Calculated properties

Calculations on the product complex of the gas-phase ligand exchange Nb((CH3)3CN)(N(CH3)2)3 + SiH(CH3)3 → NbH((CH3)3CN)(N(CH3)2)2 + Si(CH3)3(N(CH3)2) (singlet spin state) with ωB97X-D3(BJ) yield a r(Nb–N) of the scissile bond of 2.40 angstrom, a Mayer bond order of the Nb–N bond broken in the reaction of 0.28, a r(Si–H) of the scissile bond of 2.66 angstrom, a Mayer bond order of the Si–H bond broken in the reaction of 0.05, a Nb–H separation for the bond created by the reaction of 1.83 angstrom and a niobium-hydrogen bond order from Mayer analysis for the bond that the reaction forms of 0.89.